Calculated properties

Calculations on a shorted capacitor of wurtzite Al0.67Sc0.33N (0001) between a platinum (111) bottom electrode and a gold (111) top electrode (8 cation planes thick, ordered alloy with zigzag chains of the rarer cation, fcc Pt and fcc Au strained to fit the film, abrupt single-domain model, polarized away from the top interface) with PBEsol on r2SCAN+rVV10 geometries (remark: not checked against measurements) yield an out-of-plane electric field in the film (negative if it opposes the polarization) of -0.9 MV/cm.
With PBEsol on r2SCAN+rVV10 geometries, we obtain for a zero-bias MIM junction of FE Hf0.5Zr0.5O2(111) (Pca2_1) with Ru(0001) on both sides (6 cation planes thick, ordered alloy, hcp Ru strained to fit the film, abrupt single-domain model, polarization counted from cubic fluorite, with Sc in place of all the outermost cations and 1/2 O removed for each outermost cation at its top interface, polarized away from the top interface) (remark: not checked against measurements) an out-of-plane electric field in the film (negative if it opposes the polarization) of -1.3 MV/cm.
Calculations on an orthorhombic (Pca2_1) ZrO2(001) ferroelectric capacitor with Ti-terminated TiN(111) electrodes at zero bias (8 cation planes thick, rock-salt TiN strained to fit the film, abrupt single-domain model, polarization counted from cubic fluorite, with 1/2 F added for each outermost cation at its top interface, polarized toward the top interface) with PBEsol on r2SCAN+rVV10 geometries (remark: not checked against measurements) yield an out-of-plane electric field in the film (negative if it opposes the polarization) of -0.1 MV/cm.
With TASK on r2SCAN+rVV10 geometries, we obtain for a zero-bias MIM junction of FE Hf0.5Zr0.5O2(001) (Pca2_1) with W(110) on both sides (8 cation planes thick, ordered alloy, bcc W strained to fit the film, single domain, polarization counted from cubic fluorite, with Si in place of all the outermost cations at its top interface, polarized away from the top interface) (remark: not checked against measurements; an interface reacted) an out-of-plane electric field in the film (negative if it opposes the polarization) of 1.2 MV/cm.